Simulation summary

* CrUO6 (P42/mmc), no spin: r2SCAN+U ΔHf -2.43 eV atom⁻¹
* orthorhombic Ag2NaSI (Fmm2): r2SCAN+rVV10 ΔHf -0.59 eV atom⁻¹
* orthorhombic W2B (Pnma): GGA-PBE ΔHf -0.18 eV atom⁻¹; vs experiment: W2B (tetragonal C16 CuAl2-type, I4/mcm): formation enthalpy -65.3 kJ/mol (298 K)
* tetragonal Rh2NaSi2 (I4/mmm): GGA-PBEsol ΔHf -0.67 eV atom⁻¹
* cubic ZnNa2F4 (Fd-3m): r²SCAN ΔHf -2.79 eV atom⁻¹
* Sr2GeTcO6 (P4/mcc): r2SCAN+rVV10 ΔHf -2.49 eV atom⁻¹
* tetragonal Mn2SbO6 (P42/mnm): GGA-PBE ΔHf -1.53 eV atom⁻¹
* cubic PaCsSe3 (Pm-3m): r²SCAN ΔHf -1.66 eV atom⁻¹
* C5H9O3NS (P1): r2SCAN+D4 ΔHf -0.45 eV atom⁻¹
* δ-AlO2H (Pmn21): PBE0 ΔHf -2.37 eV atom⁻¹; vs experiment: AlO2H (boehmite, Cmcm): formation enthalpy -1000 kJ/mol (298 K)
* orthorhombic VCl2 (Pbcn): r²SCAN ΔHf -1.67 eV atom⁻¹; vs experiment: VCl2 (P-3m1): formation enthalpy -452 kJ/mol (298 K)
* Rh2CoGa (Fm-3m): r²SCAN ΔHf -0.37 eV atom⁻¹
* orthorhombic YLiSF2 (Cmcm): r²SCAN ΔHf -3.24 eV atom⁻¹
* RbNb3O2N4 (Cmcm): r2SCAN+rVV10 ΔHf -1.63 eV atom⁻¹
* rhombohedral Rh3FeMn2Si2 (R3m): r²SCAN ΔHf -0.60 eV atom⁻¹
* rhombohedral Ta4TiN5 (R-3m): r²SCAN ΔHf -1.42 eV atom⁻¹
* orthorhombic W2BaKO3N3 (Cmc21): r²SCAN ΔHf -1.65 eV atom⁻¹
* tetragonal NpTh2Si2 (P4/mbm): r²SCAN ΔHf -0.64 eV atom⁻¹
* tetragonal NiMn2Sr2Sb4 (P4mm): r²SCAN ΔHf -0.68 eV atom⁻¹
* K2Ca3Cu2O4(CO3)2 (Cmce): r²SCAN ΔHf -2.09 eV atom⁻¹
* tetragonal Zn2TeS (P-4m2): r2SCAN+rVV10 ΔHf -0.69 eV atom⁻¹
* triclinic MnCr2V3O12H6 (P1): r2SCAN+U+rVV10 ΔHf -1.93 eV atom⁻¹
* rhombohedral CsCdN3O6 (R3): HSE06 ΔHf -0.62 eV atom⁻¹
* orthorhombic GaPdEu (Pnma): r²SCAN ΔHf -0.78 eV atom⁻¹
* orthorhombic HfSr2O4 (Cmce): r²SCAN ΔHf -3.44 eV atom⁻¹
* orthorhombic Fe2HfSi2 (Pbcm): GGA-PBE ΔHf -0.66 eV atom⁻¹
* tetragonal V2NaHTe2 (P4/mmm): r2SCAN+rVV10 ΔHf -0.64 eV atom⁻¹
* tetragonal CrMnS2 (P-4m2): r²SCAN ΔHf -0.89 eV atom⁻¹
* monoclinic Cr5Li13O18 (C2/c): r2SCAN+U+rVV10 ΔHf -2.15 eV atom⁻¹
* CsWSbO6 (Imma): r²SCAN ΔHf -2.10 eV atom⁻¹
* Ta2Ir7B (C2/m): GGA-PBE ΔHf -0.55 eV atom⁻¹
* tetragonal SnBaAs2 (I-42d): GGA-PBE ΔHf -0.59 eV atom⁻¹